Calculated properties

the YBiTeO₆ (120) surface (space group P2₁2₁2₁) was studied in DFT-r2SCAN, where its surface energy σ equals 0.92 J/m2.
Within DFT-r2SCAN, the Sc₃HfSiO₄(AsO₄)₃ (210) surface (space group P-4m2) is found to have a surface energy σ of 1.01 J/m2.
Within r²SCAN+rVV10, the (0001) surface of KCuSc2S4 (space group R3m) (remark: may be polar) is found to have a surface energy σ of 1.23 J/m2.
the VCoB₃ (151) surface (space group Cmcm) (ISPIN = 1) was studied in DFT-PBEsol, where its surface energy σ equals 2.98 J/m2.
Within DFT-r2SCAN, the Pd₂ZnSi (10-1) surface (space group P2₁) is found to have a surface energy σ of 1.22 J/m2.
the TiNb₂Co₂NiSi₃ (031) surface (space group Pnma) (ISPIN = 1) was studied in DFT-r2SCAN, where its surface energy σ equals 3.04 J/m2.
the clinopyroxene calcium magnesium disilicate (010) surface was studied in r²SCAN+rVV10, where its surface energy σ equals 1.30 J/m2.
Within DFT-r2SCAN, the YZrWOs₃ (10-13) surface (space group P6₃mc) is found to have a surface energy σ of 2.50 J/m2.
The (11-1) surface of Na5IO6 (space group C2/m) was studied in DFT-r2SCAN, where its surface energy σ equals 0.71 J/m2.
Within DFT-r2SCAN, the Y₂CdGa₃Ge (010) surface (space group Cmcm) (alternate slab termination) is found to have a surface energy σ of 0.80 J/m2.
the Ba₂Ti₃O₈ (001) surface (space group Pmmn) was studied in DFT-r2SCAN, where its surface energy σ equals 1.04 J/m2.
the Ti₂TaN₃ (10-10) surface (space group P6₃/mmc) was studied in DFT-r2SCAN, where its surface energy σ equals 2.64 J/m2.
Within DFT-r2SCAN, the (131) surface of Fe3Al2Si4 (space group Cmcm) (no spin) is found to have a surface energy σ of 2.14 J/m2.
the MgNiPt₅Au₃ (001) surface (space group C2/m) was studied in DFT-r2SCAN, where its surface energy σ equals 0.87 J/m2.
the brannerite-type magnesium metavanadate (111) surface was studied in r²SCAN+U+rVV10, where its surface energy σ equals 0.96 J/m2.
The (0001) surface of Li2TlMgSbSe4 (space group R3m) was studied in r²SCAN+rVV10 (remark: may be polar), where its surface energy σ equals 0.40 J/m2.